r²SCAN predicts that an In atom (bonded to 5 O; to 6 O without the defect; 2.22 Å from the defect) at an O vacancy (charge 0; the missing O was bonded to 3 In and 1 Ga; nearest metals Ga at 1.4 Å, In at 1.9 Å, In at 2.2 Å, In at 2.6 Å and Ga at 3.4 Å) in non-crystalline InGaZnO$_{4}$ (remark: not checked against measurements; a learned potential made the glass; with the core hole its sign may differ) has an initial-state In 1s binding energy relative to the average for indium in the defect-free film of 0.14 eV and an In 1s BE shift (initial state only, same atom, defective minus pristine) of 0.38 eV.